{"formula": "gaseous Co(CO)2(NO)", "case": "name: dicarbonyl(nitrosyl)cobalt", "xc": "ωB97M-V//ωB97X-D3(BJ)", "remark": "spin-contaminated", "contribution of cobalt 3d atomic orbitals to the molecular orbital holding the excess electron in the relaxed anion [%]": 87, "contribution of cobalt 4s atomic orbitals to the molecular orbital holding the excess electron in the relaxed anion [%]": 11, "r_rms of the extra electron's orbital in the relaxed anion [Å]": 1.0}
{"formula": "gaseous Co(acac)2", "case": "name: bis(acetylacetonato)cobalt", "xc": "ωB97M-V//ωB97X-D3(BJ)", "remark": "a ground state's spin is unsure", "contribution of cobalt 3d atomic orbitals to the molecular orbital holding the excess electron in the relaxed anion [%]": 88, "contribution of cobalt 4s atomic orbitals to the molecular orbital holding the excess electron in the relaxed anion [%]": 9, "r_rms of the extra electron's orbital in the relaxed anion [Å]": 1.1}